Calculated properties

When B2 Nb4 S1 Sn1 [P-6m2] is calculated with MACE-MPA-0 (machine-learned potential) (remark: without LO-TO splitting), the highest-frequency Γ mode without LO–TO splitting is 415 cm^-1.

When Al2 W5 [R-3m] is calculated with PET-OMAD-S (machine-learned potential) (remark: without LO-TO splitting), the highest-frequency Γ mode without LO–TO splitting is 324 cm^-1.

When Cd1 Mg2 Te6 Zn3 [P3m1] is calculated with r²SCAN+D4, the theoretical band gap E_g is 1.68 eV.

We ran LDA on KAsS2 [P-3m1] and found that its mean atomic volume is 21.7 Å^3/atom.

We ran PBEsol on Al1 Ga1 Ni1 [F-43m] and found that its Θ_D (elastic) is 394.3 K.

We ran rVV10 on Ge1 S2 Se2 Si1 [P21] and found that its Voigt–Reuss–Hill shear modulus is 7.98 GPa, its Young's modulus E in the Hill approximation is 20.80 GPa, its frequency of the highest optical mode at Γ in the computed cell is 504.4 cm^-1, its mixing energy relative to SiSSe and GeSSe in the P21/c structure is -0.144 meV/atom and its ν_H is 0.303.

When Mo1 Se4 Ta2 Te2 [P3m1] (-2.4% uniaxial deformation along [11-20]) is calculated with r²SCAN+rVV10 (remark: without LO-TO splitting), the highest-frequency Γ mode without LO–TO splitting is 293 cm^-1.

When Ag1 Cu1 Ti1 [I4mm] is calculated with SevenNet-l3i5 (machine-learned potential), the stiffness matrix element C44 is 56.41 GPa and the ν_H is 0.402.

When C4 Nb1 V3 [Pmm2] is calculated with PBEsol, the theoretical band gap E_g is 0.00 eV.

We ran r2SCAN on Nb1 Ta1 Zr1 [I4mm] and found that its ρ(300 K) is 45.7 micro-ohm cm.

When Mg1 O2 Zn1 [P4/mmm] (-1% uniaxial deformation along [110]) is calculated with PBEsol, the mean atomic volume is 9.5 Å^3/atom.

When gamma-SrRh2As2 (+3.6% uniaxial deformation along [001]) is calculated with PBEsol, the lowest Γ-point phonon frequency excluding acoustic modes (imaginary reported as negative) is 92.88 cm^-1.

When Cd1 Hg1 Se5 Zn3 [Imm2] is calculated with r2SCAN (remark: without LO-TO splitting), the highest-frequency Γ mode without LO–TO splitting is 227 cm^-1.

We ran PBEsol on Ag1 Hf2 Ti1 [P4/mmm] and found that its bulk modulus B is 121 GPa.

We ran PBEsol on Cu3 Mo1 [P63/mmc] and found that its mean atomic volume is 12.5 Å^3/atom.

We ran SevenNet-0 (machine-learned potential) on Hf1 In1 Rh1 Ru1 [F-43m] and found that its E_f is -0.66 eV per atom.

When NaBiHf2O6 [R3] (+3% uniaxial strain along [11-20]) is calculated with r2SCAN, the c is 14.20 angstrom, the density ρ is 8.365 g cm⁻³, the ⟨d_NN⟩ is 2.113 angstrom, the d_min(Na–first shell) is 2.492 angstrom, the first-shell Na bond distance (max.) is 2.635 angstrom and the mean transverse strain ε_trans is -0.761 %.

We ran r²SCAN+D3(BJ) on Pt4 Zn1 [I4/m] and found that its mean atomic volume is 14.7 Å^3/atom.

We ran rev-vdW-DF2+SOC on Mn2FeGe [F-43m] (remark: doubtful) and found that its density of states N(E) averaged over approximately E_F ± 0.2 eV is 0.403 states/eV per atom, its maximum atom-resolved spin moment is 2.354 μ_B and its maximum magnitude of the site-projected orbital moment is 0.011 μ_B.

We ran HISS+SOC on N2 Ta1 V1 [Pmm2] and found that its mean atomic volume is 9.5 Å^3/atom.

When Co5 Nb1 [Cmmm] is calculated with r²SCAN+rVV10, the magnetic moment is 1.08 μB/atom.

We ran PBEsol on Cu2 S1 [Cmcm] and found that its density ρ is 5.661 g cm⁻³, its ⟨d_NN⟩ is 2.190 angstrom, its unit-cell parameter a is 3.878 angstrom, its lattice constant b is 6.892 angstrom and its average Cu-site bond length (first coordination sphere) is 2.225 angstrom. Experiment gives Cu2 S1 (rhombic, P21/c) a density of 5.6 g/cm³ (288 to 298 K).

When Br1 Cl5 Cs3 Lu1 [P1] is calculated with r²SCAN+D3(BJ)-ATM+SOC, the mean atomic volume is 37.7 Å^3/atom.

We ran r2SCAN on AgPd3AuSn [P1] and found that its density of states N(E) averaged over approximately E_F ± 0.4 eV is 0.351 states/eV per atom and its frequency of the highest optical mode at Γ in the computed cell is 177.0 cm^-1.